compound; system; method; remark; result
SiO2 on (001)-oriented Si0.5Ge0.5 strained to match the silicon lattice; "O atom (bonded to 2 Si at 1.61 to 1.68 Å with an angle of 134°; 3.3 Å from the defect's centre; 0.8 Å into the amorphous SiO2 from the interface) at a Si dangling bond (backed by two Si and one Ge) (charge -1; 0.5 Å into the Si0.5Ge0.5 from the interface) in a stack"; HSE06 ΔSCF; "atoms' shifts narrowly missed their lab check; one small model of the interface; the alloy is an ordered stand-in"; O 1s core-level shift (CLS) referenced to the same atom in the defect-free cell -0.56 eV
orthorhombic Hf0.5Zr0.5O2(100) on amorphous SiO2; "O atom (bonded to 1 H at 0.96 Å, 1 Si at 1.67 Å and 1 Zr at 2.32 Å; bonded to the added H; 0.9 Å into the amorphous SiO2 from the interface) at interstitial H (charge +1; 1.4 Å into the amorphous SiO2 from the interface) in a stack"; HSE06 ΔSCF; "atoms' shifts narrowly missed their lab check; one small model of the interface; the alloy is an ordered stand-in; includes this model's interface dipole"; core-level O 1s binding-energy shift (relative to the mean line inside the orthorhombic Hf0.5Zr0.5O2 without the defect) 2.97 eV
amorphous oxide of In and Zn in the atomic ratio 1:2; O atom (of those within 4 Å) whose 1s level changes most at an O vacancy (charge 0); r2SCAN ΔSCF; "not checked against measurements; a learned potential made the glass; some sites may ionize in a larger cell; some sites aren't minima in HSE06; some sites include a lasting rearrangement of the glass"; "mean O 1s core-level binding-energy shift over 8 sites (relative to the O mean in the defect-free film) -0.11 eV; lowest of 8 site-resolved oxygen 1s binding-energy shifts, with the oxygen mean in the defect-free film taken as zero -0.67 eV; Eb(O 1s, highest of 8 sites) − Eb(O 1s, defect-free film mean) 0.61 eV; O 1s binding energy shift scatter (1σ, 8 sites) 0.39 eV"
amorphous In-Ga-Zn oxide (In:Ga:Zn = 1:3:2); "O atom (neighbours Ga at 1.85 Å (which has 4 O), Zn at 1.90 Å (4 O), Zn at 1.92 Å (4 O), In at 2.63 Å (4 O); 3.37 Å from the defect) at an O vacancy holding one H (charge -1; as H on metal; the missing O was bonded to 2 In and 1 Ga; nearest metals In at 1.4 Å, In at 1.8 Å, Ga at 2.3 Å, Zn at 3.4 Å and Zn at 3.4 Å)"; LAK ΔSCF on r2SCAN geometries; "not checked against measurements; a learned potential made the glass; metals trap two of the electrons, and in HSE06 such forms are almost never as stable as charge +1; without the cell's charged background, about 0.2 eV higher per unit of positive charge"; EB(O 1s) − ⟨EB(O 1s, defect-free film)⟩ -0.11 eV
amorphous In-Ga-Zn oxide (In:Ga:Zn = 1:2:1); O atom (neighbours Ga at 1.85 Å (which has 4 O), Ga at 1.87 Å (4 O), In at 2.14 Å (5 O)), defect-free, quenched sample 1; LAK ΔSCF on r2SCAN geometries; "not checked against measurements; a learned potential made the glass"; EB(O 1s) − ⟨EB(O 1s, defect-free film)⟩ 0.67 eV
InGaZnO4 (amorphous); "O atom (of a hydroxyl; neighbours Zn at 1.94 Å (which has 4 O), Ga at 1.94 Å (5 O); H at 0.994 Å; 0.99 Å from the defect) at interstitial H (charge -1; as a hydroxyl; nearest metals Zn at 2.4 Å, Ga at 2.5 Å, Ga at 2.7 Å, Zn at 2.9 Å and Zn at 2.9 Å)"; r2SCAN ΔSCF; "a learned potential made the glass; it may ionize in a larger cell; metals trap two of the electrons, and in HSE06 such forms are almost never as stable as charge +1; without the cell's charged background, about 0.2 eV higher per unit of positive charge"; EB(O 1s) − ⟨EB(O 1s, defect-free film)⟩ 1.04 eV
HfSiO4 on Si(001); "O atom (bonded to 2 Si at 1.61 to 1.64 Å with an angle of 134°; 0.8 Å into the amorphous HfSiO4 from the interface) in a stack"; HSE06 ΔSCF; "atoms' shifts narrowly missed their lab check; one small model of the interface"; core-level shift (CLS) of O 1s from its mean binding energy at interior sites of the amorphous HfSiO4 0.53 eV
alpha-SnO; Vac_{O}-Vac_{O} associate, charge +2, atom: O with 4 Sn at 2.17 to 2.36 Å, 2.5 Å from the defect; r2SCAN ΔSCF; such values missed their lab check; "ΔBE(O 1s) vs. defect-free bulk 0.45 eV; initial-state term of ΔEB(O 1s) (defective minus perfect crystal) 0.61 eV; final-state relaxation contribution to the O 1s BE shift from the perfect-lattice value -0.16 eV"
Ru(0001), with a quarter layer of O in hcp hollows (2×2); "O atom (bonded to H and C; donating an H bond to O) of intact adsorbed tBuCOOH, coverage 0.99 per nm²"; PBEsol ΔSCF on r2SCAN+rVV10 geometries; not checked against measurements; core-level O 1s binding-energy shift (relative to O bonded to H and C in gaseous tBuCOOH, after adding the adsorbate-free surface's work function) -1.37 eV
hydroxylated (0001) surface of α-Al2O3 with a bridging OH density of 15.3 nm⁻²; "O atom (in C2F3O2; bonded to C, and to Al of the surface) of the adsorbed product of the step OH* + CF3COOH → O2CCF3* + H2O, surface concentration Γ = 0.73 nm⁻²"; r2SCAN ΔSCF on r2SCAN+rVV10 geometries; "not checked against measurements; the product may have lower forms"; "ΔEB(O 1s) relative to C-bonded O in CF3COOH gas -2.68 eV; O 1s BE shift, initial-state part (reference: O bonded to C in gas-phase CF3COOH) -1.11 eV; final-state contribution to the O 1s core-level shift relative to O bonded to C in gas-phase CF3COOH -1.57 eV"
amorphous SiO2 on rutile SnO2(101); "O atom (bonded to 3 Sn at 2.04 to 2.11 Å; 5.7 Å into the rutile SnO2 from the interface) in a stack"; r2SCAN ΔSCF on HSE06 geometries; "atoms' shifts narrowly missed their lab check; one small model of the interface"; core-level O 1s binding-energy shift (relative to the mean line inside the rutile SnO2) -0.20 eV
HfO2/SiO2/Si0.75Ge0.25(001) (channel strained to Si); "O atom (bonded to 4 Hf at 2.11 to 2.32 Å; 1.9 Å into the amorphous HfO2 from the SiO2/HfO2 interface nearest the channel's upper face) in a stack"; r2SCAN ΔSCF on HSE06 geometries; "atoms' shifts narrowly missed their lab check; one small model of the interface; the alloy is an ordered stand-in; a final state kept from drawing electrons into an empty level; includes this model's interface dipole"; ΔBE(O 1s) vs. the interior mean of the a-SiO2 on the channel's top surface -1.22 eV
Ir(111) (clean surface); O atom (bonded to C, and to Ir of the surface) of intact adsorbed CF3COOH, surface concentration Γ = 0.98 nm⁻²; RPBE ΔSCF on r2SCAN+rVV10 geometries; not checked against measurements; O 1s binding energy shift relative to O bonded to C in gas-phase CF3COOH (work function of the adsorbate-free surface added) -3.61 eV
clean RuAl(110) surface; O atom (bonded to H and C, and to Ru of the surface) of intact adsorbed EtCOOH, surface concentration Γ = 1.00 nm⁻²; r2SCAN ΔSCF on r2SCAN+rVV10 geometries; not checked against measurements; "core-level O 1s binding-energy shift (relative to O bonded to H and C in gaseous EtCOOH, after adding the adsorbate-free surface's work function) -2.07 eV; initial-state part of the O 1s shift (relative to O bonded to H and C in gaseous EtCOOH, after adding the adsorbate-free surface's work function) 1.08 eV; final-state (screening) part of the O 1s shift (relative to O bonded to H and C in gaseous EtCOOH, after adding the adsorbate-free surface's work function) -3.15 eV"
amorphous oxide of In and Ga in the atomic ratio 1:5; "O atom (neighbours Ga at 1.86 Å (which has 5 O), Ga at 1.87 Å (4 O), Ga at 1.90 Å (5 O); 3.82 Å from the defect) at an O vacancy (charge 0; the missing O was bonded to 3 Ga; nearest metals Ga at 1.5 Å, Ga at 1.8 Å, Ga at 2.1 Å, Ga at 3.2 Å and Ga at 3.5 Å)"; HSE06 ΔSCF on r2SCAN geometries; "not checked against measurements; a learned potential made the glass"; EB(O 1s) − ⟨EB(O 1s, defect-free film)⟩ 0.58 eV
amorphous oxide of In and Ga in the atomic ratio 3:1; "O atom (of a hydroxyl; neighbours Ga at 2.03 Å (which has 6 O), In at 2.29 Å (6 O), In at 2.32 Å (4 O); H at 0.966 Å; 0.97 Å from the defect) at interstitial H (charge -1; as a hydroxyl; nearest metals In at 2.6 Å, Ga at 2.6 Å, In at 2.8 Å, In at 2.8 Å and In at 3.1 Å)"; LAK ΔSCF on r2SCAN geometries; "a learned potential made the glass; it may ionize in a larger cell; metals trap two of the electrons, and in HSE06 such forms are almost never as stable as charge +1; includes a lasting rearrangement of the glass; without the cell's charged background, about 0.2 eV higher per unit of positive charge"; EB(O 1s) − ⟨EB(O 1s, defect-free film)⟩ 1.31 eV
amorphous Al2O3 on amorphous InGa3Zn2O8; "O atom (bonded to 1 H at 0.96 Å, 1 Al at 1.88 Å and 1 Ga at 1.97 Å; bonded to the added H; 0.4 Å into the amorphous Al2O3 from the interface) at an O vacancy with added 2 H (charge +2; 0.9 Å into the amorphous InGa3Zn2O8 from the interface) in a stack"; PBEsol ΔSCF on HSE06 geometries; "atoms' shifts narrowly missed their lab check; one small model of the interface; includes a wider rearrangement of the stack; includes this model's interface dipole"; "O 1s binding energy shift relative to the average inside the defect-free amorphous InGa3Zn2O8 0.78 eV; initial-state term of the O 1s XPS chemical shift, measured from the mean peak position within the amorphous InGa3Zn2O8 layer of the model without the defect -0.40 eV; screening contribution to the O 1s binding-energy shift with respect to the average inside the a-InGa3Zn2O8 without the defect 1.18 eV"
Si(100)-2×1 surface saturated with H–Si–Si–OH dimers, all oriented the same way within a row; "O atom (in OH; bonded to H, and to Si of the surface; accepting an H bond from O) of reacted H2O2 (split into 2 × OH (on Si)), surface concentration Γ = 0.85 nm⁻²"; r2SCAN ΔSCF on r2SCAN+rVV10 geometries; "not checked against measurements; other products may be lower"; "O 1s core-level shift (CLS) referenced to the O with H and O as bonded neighbors in isolated gas-phase H2O2 -3.62 eV; initial-state part of the O 1s shift (relative to O bonded to H and O in gaseous H2O2) -1.26 eV; final-state (screening) part of the O 1s shift (relative to O bonded to H and O in gaseous H2O2) -2.36 eV"
monoclinic ZrO2; Vac_{O}-F_{O} associate, charge -1, on the O site with 4 Zr at 2.15 to 2.27 Å and the O site with 3 Zr at 2.05 to 2.16 Å, atom: O with 3 Zr at 2.05 to 2.15 Å, 3.6 Å from the defect; PBEsol ΔSCF on r2SCAN geometries; "such values missed their lab check; less sure, as charge may have moved towards the hole"; "O 1s BE shift referenced to the same crystallographic site in the pristine host -0.39 eV; O 1s core-level binding energy shift relative to the average over O sites in the perfect crystal -0.62 eV"
4H-SiC/SiO2 heterostructure formed on the polar faces; "O atom (bonded to 1 H at 0.98 Å and 2 Si at 1.76 Å; 4.2 Å from the defect's centre; 4.3 Å into the amorphous SiO2 from the interface at the Si face (0001) of 4H-SiC) at an O vacancy (charge +2; 3.8 Å into the amorphous SiO2 from the interface at the C face (000-1) of 4H-SiC) in a stack"; r2SCAN ΔSCF on HSE06 geometries; "atoms' shifts narrowly missed their lab check; one small model of the interface; atoms move off their sites; not converged with the cell's size"; O 1s core-level shift (CLS) referenced to the same atom in the defect-free cell 4.31 eV
bare Rh(111); "O atom (in CHO2; bonded to H and C) of reacted HCOOH (split into CHO2 (on Rh) and H (on Rh)), coverage 1.01 per nm²"; RPBE ΔSCF on r2SCAN+rVV10 geometries; "not checked against measurements; other products may be lower"; ΔBE(O 1s) vs. O bonded to H and C in HCOOH(g), bare-surface work function added -2.85 eV
hexagonal La2O3; Zn_{La}, charge -1, atom: O with 5 La at 2.42 to 2.81 Å, 3.5 Å from the defect; r2SCAN ΔSCF; such values missed their lab check; "O 1s BE shift referenced to the same crystallographic site in the pristine host -0.34 eV; O 1s core-level binding energy shift relative to the average over O sites in the perfect crystal -0.60 eV; O 1s BE shift due to initial-state effects, relative to the same lattice site in the pristine bulk -0.40 eV; core-hole screening component of the oxygen 1s XPS chemical shift vs. the same crystallographic site in the defect-free crystal 0.06 eV"
bilayer of a-HfO2 on top of a-InGaZn4O7; "O atom (bonded to 3 Hf at 2.04 to 2.21 Å; 1.8 Å into the amorphous HfO2 from the interface) in a stack"; HSE06 ΔSCF; "atoms' shifts narrowly missed their lab check; one small model of the interface; includes this model's interface dipole"; core-level shift (CLS) of O 1s from its mean binding energy at interior sites of the amorphous InGaZn4O7 -0.48 eV
amorphous In-Zn oxide (In:Zn = 5:1); "O atom (of a hydroxyl; neighbours In at 2.19 Å (which has 6 O), Zn at 2.24 Å (4 O), In at 2.27 Å (6 O); H at 0.991 Å; 0.99 Å from the defect) at interstitial H (charge -1; as a hydroxyl; nearest metals Zn at 2.1 Å, In at 2.5 Å, In at 2.5 Å, In at 2.6 Å and In at 3.2 Å)"; HSE06 ΔSCF on r2SCAN geometries; "a learned potential made the glass; it may ionize in a larger cell; metals trap two of the electrons, and in HSE06 such forms are almost never as stable as charge +1; without the cell's charged background, about 0.2 eV higher per unit of positive charge"; EB(O 1s) − ⟨EB(O 1s, defect-free film)⟩ 1.49 eV